DFT results

| compound | space group | case | functional | result |
|---|---|---|---|---|
| MnFe₃PdNi₃ | P4mm, #99 | uniaxial [110] strain of +1%, laterally clamped | GGA-PBE | ⟨dNN⟩ 2.536 angstrom; shortest Pd nearest-neighbour distance 2.633 angstrom; maximum first-shell Pd–neighbour separation r_max 2.751 angstrom |
| Hf3O | R-3c | - | SevenNet-0 (machine-learned potential) | heat of formation -1.26 eV per atom |